| Compound | Space group | System | Theory | Remark | Result |
|---|---|---|---|---|---|
| MnRuCoGa | F-43m | Sn substituting for Ga, 1 in 8 | DFT (PBEsol) | - | mean density of states in a window of roughly ±0.4 eV centred on E_F 0.755 states/eV per atom; degree of spin polarisation around E_F 73.63 %; net spin magnetization integrated over the cell 25.57 μ_B; highest spin moment of any atom 2.708 μ_B |
| rock salt indium antimonide | - | - | DFT (r2SCAN) | - | mean density of states in a window of roughly ±0.4 eV centred on E_F 0.558 states/eV per atom |
| AlB6P5As2 | Cm, monoclinic | V_As⁰ (next to 1 B), supercell size: 42 atoms | DFT (r2SCAN) | doubtful: the average over energy may be far from the value at the Fermi level itself, and can even change the other way | mean density of states in a window of roughly ±0.4 eV centred on E_F 0.072 states/eV per atom |
| AgGaTe2 | R3m | Sb substituting for Te (next to 1 Ag and 3 Ga), 1 in 14 | revTPSS | - | mean density of states in a window of roughly ±0.4 eV centred on E_F 0.225 states/eV per atom |
| barium iridium oxide (Ba2Ir3O8) | C2/m, monoclinic | N_O (site 2 of 3), substituted fraction x = 1/16 | r²SCAN+D3(BJ)-ATM | doubtful: the average over energy may be far from the value at the Fermi level itself, and can even change the other way | mean density of states in a window of roughly ±0.4 eV centred on E_F 0.424 states/eV per atom |
| Sc14HfTi | Amm2 | neutral C interstitial, 32-atom cell | HSE12 | - | mean density of states in a window of roughly ±0.4 eV centred on E_F 1.033 states/eV per atom |
| Sr2CoO2Br2 | I4/mmm | Cl substituting for O, 1 in 10 | BEEF-vdW | - | mean density of states in a window of roughly ±0.4 eV centred on E_F 0.316 states/eV per atom; degree of spin polarisation around E_F -73.05 %; net spin magnetization integrated over the cell 11.41 μ_B; highest spin moment of any atom 2.089 μ_B |
| GaAl2N2As | P3m1 | Zn substituting for Al (site 3 of 4), 1 in 16 | DFT (LDA) | - | mean density of states in a window of roughly ±0.4 eV centred on E_F 0.089 states/eV per atom |